{"formula": "cobalt palladium nickel germanide (CoPd₂NiGe₄)", "sg": "Pm, #6", "case": "+1.5% axial strain in the [001] direction", "xc": "optB88-vdW", "density of states within about 0.2 eV of the Fermi energy [states/eV per atom]": 0.315}
{"formula": "cubic perovskite BZO", "case": "initial space group P4mm", "expt.": "electronic permittivity 4", "xc": "r2SCAN", "lowest zone-center optical phonon frequency (negative if imaginary) [1/cm]": 104.9, "mean clamped-ion dielectric constant": 4.482, "n_avg (long-wavelength limit, mean over directions)": 2.117, "Δn (ne − no)": 0.000}
{"formula": "Rb2AuInBr6", "sg": "Fm-3m", "xc": "HSEsol", "calculated energy gap [eV]": 0.00}
{"formula": "intermetallic ThNi₂", "sg": "Fd3̄m, #227", "xc": "r2SCAN", "bulk elastic modulus [GPa]": 138}